Computed values

According to r2SCAN, Y2NiGa2 (C2/m) has a ħω_p of 2.91 eV, a Fermi-surface rms average of vF of 3.60 ×10⁵ m/s, a product of electrical resistivity ρ and carrier mean free path λ of 22.7 ×10⁻¹⁶ Ω m², a minimum unscreened plasma frequency of 1.67 eV, a maximum Drude plasma frequency of 3.97 eV and a resistivity × MFP along the best axis of 12.2 ×10⁻¹⁶ Ω m². At the r2SCAN level, PdPt5Cu4 (P4/mmm) shows a ħω_p of 6.21 eV, a Fermi-surface rms average of vF of 4.27 ×10⁵ m/s, a product of electrical resistivity ρ and carrier mean free path λ of 6.77 ×10⁻¹⁶ Ω m², a minimum unscreened plasma frequency of 5.04 eV, a maximum Drude plasma frequency of 6.72 eV and a resistivity × MFP along the best axis of 5.72 ×10⁻¹⁶ Ω m². According to r2SCAN, Ta5Nb6Rh (Cmmm) has a ħω_p of 5.51 eV, a Fermi-surface rms average of vF of 4.52 ×10⁵ m/s, a product of electrical resistivity ρ and carrier mean free path λ of 8.10 ×10⁻¹⁶ Ω m², a minimum unscreened plasma frequency of 4.59 eV, a maximum Drude plasma frequency of 6.82 eV and a resistivity × MFP along the best axis of 5.53 ×10⁻¹⁶ Ω m². At the r²SCAN+rVV10 level, SrCaPtAl (R3m) shows a ħω_p of 4.09 eV, a Fermi-surface rms average of vF of 5.31 ×10⁵ m/s, a product of electrical resistivity ρ and carrier mean free path λ of 16.8 ×10⁻¹⁶ Ω m², a minimum unscreened plasma frequency of 3.52 eV, a maximum Drude plasma frequency of 4.34 eV and a resistivity × MFP along the best axis of 15.4 ×10⁻¹⁶ Ω m². At the r2SCAN level, La2Pt8Si (Amm2) shows a ħω_p of 3.85 eV, a Fermi-surface rms average of vF of 5.13 ×10⁵ m/s, a product of electrical resistivity ρ and carrier mean free path λ of 17.8 ×10⁻¹⁶ Ω m², a minimum unscreened plasma frequency of 3.04 eV, a maximum Drude plasma frequency of 4.64 eV and a resistivity × MFP along the best axis of 12.4 ×10⁻¹⁶ Ω m². According to r2SCAN, LiThAlSi2 (I-4m2) has a ħω_p of 4.80 eV, a Fermi-surface rms average of vF of 7.19 ×10⁵ m/s, a product of electrical resistivity ρ and carrier mean free path λ of 16.6 ×10⁻¹⁶ Ω m², a minimum unscreened plasma frequency of 3.67 eV, a maximum Drude plasma frequency of 6.49 eV and a resistivity × MFP along the best axis of 9.87 ×10⁻¹⁶ Ω m². At the r2SCAN level, AsTaZr (#62) shows a ħω_p of 3.01 eV, a Fermi-surface rms average of vF of 3.73 ×10⁵ m/s, a product of electrical resistivity ρ and carrier mean free path λ of 22.1 ×10⁻¹⁶ Ω m², a minimum unscreened plasma frequency of 2.69 eV, a maximum Drude plasma frequency of 3.21 eV and a resistivity × MFP along the best axis of 19.0 ×10⁻¹⁶ Ω m². According to r²SCAN+rVV10, CaLaSe4Y2 (#10) has a ħω_p of 4.41 eV, a Fermi-surface rms average of vF of 6.69 ×10⁵ m/s, a product of electrical resistivity ρ and carrier mean free path λ of 17.7 ×10⁻¹⁶ Ω m², a minimum unscreened plasma frequency of 4.20 eV, a maximum Drude plasma frequency of 4.72 eV and a resistivity × MFP along the best axis of 15.8 ×10⁻¹⁶ Ω m².